Computed values

Within r2SCAN+rVV10, AgIrS2 in P21/m is found to have a shear elastic modulus of 28 GPa and a Young modulus of 76 GPa.
Within r2SCAN+rVV10, GaZrSe in P4/nmm is found to have a shear elastic modulus of 50 GPa and a Young modulus of 131 GPa.
Within DFT (r2SCAN), MgPuO4 in Cmmm is found to have a shear elastic modulus of 64 GPa and a Young modulus of 166 GPa.
Within r2SCAN+U, TaMoO5 in C2/c is found to have a shear elastic modulus of 92 GPa and a Young modulus of 240 GPa.
Ta2ZnGa5 in P-4m2 was studied in DFT (r2SCAN), where its shear elastic modulus equals 100 GPa and its Young modulus equals 244 GPa.
Sc2BiS in Pnma was studied in DFT (r2SCAN), where its shear elastic modulus equals 48 GPa and its Young modulus equals 119 GPa.
CuCrAs2S6 in P21/c was studied in r2SCAN+rVV10, where its shear elastic modulus equals 21 GPa and its Young modulus equals 53 GPa.
NaCo2In9 in P6/mmm was studied in r2SCAN+rVV10, where its shear elastic modulus equals 33 GPa and its Young modulus equals 83 GPa.
Ca2Pd2Ag in Immm was studied in DFT (r2SCAN), where its shear elastic modulus equals 24 GPa and its Young modulus equals 65 GPa.
Hf3Co2Au3 in P4/mmm was studied in DFT (r2SCAN), where its shear elastic modulus equals 52 GPa and its Young modulus equals 141 GPa.
Ta2NbRe in Fm-3m was studied in DFT (r2SCAN), where its shear elastic modulus equals 75 GPa and its Young modulus equals 203 GPa.
MgZn2N2 in P-3m1 was studied in DFT (r2SCAN), where its shear elastic modulus equals 66 GPa and its Young modulus equals 172 GPa.
Within r2SCAN+rVV10, CuGePTe in R3m is found to have a shear elastic modulus of 18 GPa and a Young modulus of 50 GPa.
Within r2SCAN+rVV10, ordered Hg0.125Cd0.875Te in F-43m is found to have a shear elastic modulus of 14 GPa and a Young modulus of 37 GPa.
Within DFT (r2SCAN), perovskite CsCdF3 is found to have a shear elastic modulus of 28 GPa and a Young modulus of 75 GPa. When it is measured, the shear modulus is 28.04 GPa (perovskite (cubic), 298 K, Hill average from single-crystal constants, ultrasonic pulse).
YScO2 in R-3m was studied in DFT (PBEsol), where its shear elastic modulus equals 56 GPa and its Young modulus equals 145 GPa.
Within r2SCAN+rVV10, CaEu2Zn in P4/mmm is found to have a shear elastic modulus of 16 GPa and a Young modulus of 38 GPa.
SmTiO3Cl in C2/m was studied in r2SCAN+rVV10, where its shear elastic modulus equals 43 GPa and its Young modulus equals 113 GPa.
Sc3Ir2Ge3 in Cmcm was studied in DFT (r2SCAN), where its shear elastic modulus equals 54 GPa and its Young modulus equals 144 GPa.
Ta3Ru4Cu in Pmmm was studied in DFT (r2SCAN), where its shear elastic modulus equals 98 GPa and its Young modulus equals 260 GPa.
CuAlTe2 in I-42d was studied in DFT (PBEsol), where its shear elastic modulus equals 26 GPa and its Young modulus equals 67 GPa.
Y2Mo3O12 in Pba2 was studied in r2SCAN+U, where its shear elastic modulus equals 32 GPa and its Young modulus equals 78 GPa.
Within r2SCAN+rVV10, Ca2Mg2P3 in C2/m is found to have a shear elastic modulus of 41 GPa and a Young modulus of 101 GPa.
V2TcOs in Fm-3m was studied in DFT (r2SCAN), where its shear elastic modulus equals 144 GPa and its Young modulus equals 370 GPa.
Co23Rh24InAs24 in Pm was studied in DFT (r2SCAN), where its shear elastic modulus equals 53 GPa and its Young modulus equals 146 GPa.
Within DFT (r2SCAN), Y6TcBi2 in P-62m is found to have a shear elastic modulus of 37 GPa and a Young modulus of 93 GPa.
Within r2SCAN+rVV10, SrGeO2 in Pmmn is found to have a shear elastic modulus of 16 GPa and a Young modulus of 43 GPa.
Within r2SCAN+rVV10, Sr2IrO5 in Pnma is found to have a shear elastic modulus of 59 GPa and a Young modulus of 150 GPa.
Within DFT (r2SCAN), TiTa2W8 in C2/m is found to have a shear elastic modulus of 110 GPa and a Young modulus of 290 GPa.
ScNb2Al4 in I4/mmm was studied in DFT (PBEsol), where its shear elastic modulus equals 80 GPa and its Young modulus equals 196 GPa.
Sb4Te2S in R-3m was studied in r2SCAN+rVV10, where its shear elastic modulus equals 20 GPa and its Young modulus equals 49 GPa.
Within r2SCAN+rVV10, KCu2Se2 in I4/mmm is found to have a shear elastic modulus of 17 GPa and a Young modulus of 46 GPa.